Calculated properties

Within HSE06 on r²SCAN geometries, a Ga atom (bonded to 4 O; 3.48 Å from the defect) at interstitial H (charge -1; as H on metal; nearest metals Zn at 1.7 Å, Ga at 1.9 Å, In at 3.0 Å, In at 3.3 Å and Zn at 3.4 Å) in InGaZnO4 (amorphous) (remark: such values missed their lab check; a learned potential made the glass; usually not the lowest form at this charge) is found to have a quadrupole coupling C_Q of ⁷¹Ga of -19.4 MHz.

Li on the Al site (Li_Al) in wurtzite AlN (charge-state-specific ground-state geometry) was studied in r²SCAN (remark: not checked against measurements), where its relaxation volume (charge -1, Fermi level at the valence band top) equals 3.3 Å³, its relaxation volume (charge -1, Fermi level at the conduction band bottom) equals -3.5 Å³, its slope of the formation energy with tensile biaxial strain in the (001) plane (charge -1, Fermi level at the valence band top) equals -233 meV/% and its slope of the formation energy with tensile strain under uniaxial stress along [100] (charge -1, Fermi level at the valence band top) equals -83 meV/%.

Within scalar-relativistic MP2, an isolated pair of neutral Ag and Bi atoms (lowest electronic state found, head-on collision, by centre-of-mass energy) (remark: not checked against measurements; lacks spin-orbit coupling, which matters here) is found to have a distance of closest approach (at 1 eV) of 2.074 Å, a distance of closest approach (at 3 eV) of 1.964 Å, a distance of closest approach (at 10 eV) of 1.771 Å, a distance of closest approach (at 30 eV) of 1.548 Å and a distance of closest approach (at 100 eV) of 1.280 Å.

Within rev-vdW-DF2, Al2 cluster adsorbed on monolayer WS2 (lowest-lying isomer found, unreacted with the support) (remark: the same calculation in r2SCAN+rVV10 missed its lab check) is found to have a binding energy per atom against isolated adatoms (positive if bound) of 0.26 eV, an energy to detach one atom as an isolated adatom of 0.52 eV, an energy per atom relative to the bulk metal of 1.91 eV and a binding energy per atom against free atoms (positive if bound) of 1.44 eV.

A Ru interstitial defect (Ru_i) in corundum (Al2O3) (net magnetization 1 μB (q = +3), 0 μB (q = +2), metastable geometry for q = +2) was studied in DD-r²SCAN (remark: such values missed their lab check), where its vertical emission energy if radiative (electron capture at charge +3) equals 5.63 eV, its vertical photoionization energy (electron release from charge +2) equals 7.91 eV, its vertical emission energy if radiative (hole capture at charge +2) equals 2.24 eV and its vertical photoionization energy (hole release from charge +3) equals 4.52 eV.

Within r²SCAN+rVV10, an unsupported (101) nanosheet comprising 6 cationic layers of t-HfO2 (P42/nmc) (indices referred to a 3.6 × 3.6 × 5.2 Å cell, clean surfaces, 2 Lu substituting for Hf and 1 O vacancy per 45 Å² surface cell, dopants in the second cation layer from the surface) (remark: this method missed its lab check; the doped film is only metastable; includes the doped film's leaving its phase with the dopants in the middle) is found to have a segregation energy from the film's middle (negative if favorable) of -0.143 eV per Lu.

the reaction VO(OH)2⁺(g) → VO(OH)⁺(g) + OH(g) was studied in ωB97M-V//ωB97X-D3(BJ) (remark: not checked against measurements), where its dissociation energy at 0 K equals 3.75 eV.

Mg on Si's site in diamond cubic Si [Fd-3m] (charge -2, no free-carrier scattering, 1e20 defects/cm³) was studied in HSE06 (partly with r²SCAN force constants) + T-matrix and Boltzmann transport (remark: the same calculation in r2SCAN missed its lab check on dopants that give free carriers), where its reduction of the lattice thermal conductivity at 300 K equals 46 % and its added thermal resistivity at 300 K equals 4.9 m K/kW.